{"formula": "InGaZnO4 (amorphous)", "case": "H atom (of a hydroxyl; nearest O at 0.979 and 1.89 Å; its O has Zn at 2.02 Å (which has 5 O), Zn at 2.08 Å (4 O), In at 2.39 Å (6 O)) at interstitial H (charge +1; as a hydroxyl; nearest metals Zn at 2.4 Å, Zn at 2.5 Å, Zn at 2.5 Å, In at 2.7 Å and Ga at 2.9 Å)", "xc": "HSE06 on r2SCAN geometries", "remark": "such values missed their lab check, which had only other elements; a learned potential made the glass", "quadrupole coupling C_Q of ²H [MHz]": 0.252, "field-gradient asymmetry η": 0.04}
{"formula": "amorphous 3:1:2 indium-gallium-zinc oxide", "case": "H atom (of a hydroxyl; nearest O at 0.977 and 1.90 Å; its O has Zn at 2.05 Å (which has 4 O), In at 2.39 Å (4 O), In at 2.64 Å (6 O)) at interstitial H (charge -1; as a hydroxyl; nearest metals Zn at 2.3 Å, Zn at 2.5 Å, In at 2.6 Å, In at 2.6 Å and In at 2.9 Å)", "xc": "HSE06 on r2SCAN geometries", "remark": "such values missed their lab check, which had only other elements; a learned potential made the glass; it may ionize in a larger cell; metals trap two of the electrons, and in HSE06 such forms are almost never as stable as charge +1", "quadrupole coupling C_Q of ²H [MHz]": 0.260, "field-gradient asymmetry η": 0.06}
{"formula": "amorphous In-Zn-O with In:Zn = 1:2", "case": "H atom (of a hydroxyl; nearest O at 1.005 and 1.59 Å; its O has In at 2.24 Å (which has 6 O), In at 2.26 Å (6 O), In at 2.28 Å (3 O)) at interstitial H (charge -1; as a hydroxyl; nearest metals In at 2.6 Å, Zn at 2.7 Å, In at 2.8 Å, Zn at 2.8 Å and Zn at 2.9 Å)", "xc": "LAK on r2SCAN geometries", "remark": "such values missed their lab check, which had only other elements; a learned potential made the glass; metals trap two of the electrons, and in HSE06 such forms are almost never as stable as charge +1; includes a lasting rearrangement of the glass", "quadrupole coupling C_Q of ²H [MHz]": 0.183, "field-gradient asymmetry η": 0.03}
{"formula": "amorphous 2:1:3 indium-gallium-zinc oxide", "case": "H atom (of a hydroxyl; nearest O at 1.059 and 1.34 Å; its O has Zn at 2.03 Å (which has 3 O), Zn at 2.08 Å (5 O), Zn at 2.09 Å (4 O), Zn at 2.20 Å (5 O)) at interstitial H (charge -1; as a hydroxyl; nearest metals Zn at 2.3 Å, Zn at 2.4 Å, Zn at 2.5 Å, In at 2.5 Å and Zn at 2.7 Å)", "xc": "HSE06 on r2SCAN geometries", "remark": "such values missed their lab check, which had only other elements; a learned potential made the glass; it may ionize in a larger cell; metals trap two of the electrons, and in HSE06 such forms are almost never as stable as charge +1; includes a lasting rearrangement of the glass", "quadrupole coupling C_Q of ²H [MHz]": 0.089, "field-gradient asymmetry η": 0.03}
{"formula": "amorphous In-Zn-O with In:Zn = 1:3", "case": "H atom (of a hydroxyl; nearest O at 1.003 and 1.65 Å; its O has Zn at 2.03 Å (which has 4 O), Zn at 2.04 Å (4 O), Zn at 2.09 Å (4 O)) at interstitial H (charge +1; as a hydroxyl; nearest metals Zn at 2.3 Å, Zn at 2.4 Å, Zn at 2.4 Å, Zn at 2.6 Å and Zn at 2.6 Å)", "xc": "r²SCAN", "remark": "such values missed their lab check, which had only other elements; a learned potential made the glass", "quadrupole coupling C_Q of ²H [MHz]": 0.184, "field-gradient asymmetry η": 0.02}
{"formula": "amorphous 4:2:3 indium-gallium-zinc oxide", "case": "H atom (neighbours Ga at 1.59 Å (which has 3 O); nearest O at 2.42 and 2.50 Å) at an O vacancy holding two H (charge +2; as one H on metal and a hydroxyl; the missing O was bonded to 2 In and 2 Ga; nearest metals Ga at 1.8 Å, Ga at 2.2 Å, In at 2.4 Å, In at 2.5 Å and Zn at 3.5 Å)", "xc": "HSE06 on r2SCAN geometries", "remark": "such values missed their lab check, which had only other elements; a learned potential made the glass", "quadrupole coupling C_Q of ²H [MHz]": 0.068, "field-gradient asymmetry η": 0.05}